DFT-HSE06 gives Li on Ga's site next to P on N's site in wurtzite GaN (space group P63mc) (charge -1, spin 1/2, about C3v symmetry, nucleus: Ga with 4 N at 1.94 to 1.95 Å, 4.72 Å from the atom with the most spin, mean of 6 alike) a ⁶⁹Ga quadrupole coupling constant of 1.93 MHz, a nuclear quadrupole coupling asymmetry η of 0.74, a N↑ − N↓ in the atom's Voronoi cell of 0.001 electrons and a d-projected spin magnetization within the atom's PAW sphere of 0.001 electrons.